DFT results

Formula  System  Theory  Remark  Result
outdiffusion of hydrogen at the PtSi(011) surface with Si termination  axes b < a < c, 1.3 H atoms/nm², from its most stable site up to 2.37 Å deep to that on the surface, no tunneling  RPBE + harmonic transition-state theory on rescaled rev-vdW-DF2 geometries and vibrations  not checked against measurements; a host atom moved far off its site  log10 of the rate coefficient in 1/s at 200 °C 8.7; log10 of the rate coefficient in 1/s at 300 °C 9.5; log10 of the rate coefficient in 1/s at 400 °C 10.1
gas-phase reaction Al(C2H5)2(hfac) → AlH(C2H5)(hfac) + C2H4  hfac: hexafluoroacetylacetonate  transition-state theory on PBE0-D3(BJ) with Lindemann falloff  the same calculation in ωB97M-V missed its lab check on main-group rates  log₁₀ of the unimolecular rate constant k$_{uni}$ (s⁻¹) at 300 °C in 100 Pa of N$_{2}$ -6.1
the gas-phase reaction Al(C2H5)2(MeCp) → AlH(C2H5)(MeCp) + C2H4  -  transition-state theory on ωB97M(2)//PBE0-D3(BJ) with Lindemann falloff  the same calculation in ωB97M-V missed its lab check on main-group rates  log₁₀ of the unimolecular rate constant k$_{uni}$ (s⁻¹) at 300 °C in 100 Pa of N$_{2}$ -2.4
vitreous Zr$_{2}$Al$_{2}$O$_{7}$  reaction Al-O + NH3 → Al-NH2 + H-O of one molecule with one Al-O bond, at one 1.85 Å bond picked for a low transition state, with the attacked Al bonded to 5 O, and the leaving O to 1 Al and 3 Zr at angles of 91°, 101° and 110° to the bond  transition-state theory on r2SCAN+rVV10  not checked against measurements; a learned potential made the glass; other bonds change too; may be several orders of magnitude too high; the search is unsure in glasses with a metal; the attacked bond doesn't fully break; no tunnelling or back reaction  log10 of the rate constant in s⁻¹ from the pre-reaction complex at 25 °C -7.9; reaction rate per bond at 25 °C in equilibrium with a gas reservoir at 1 bar (log10 of the value in s⁻¹) -13.2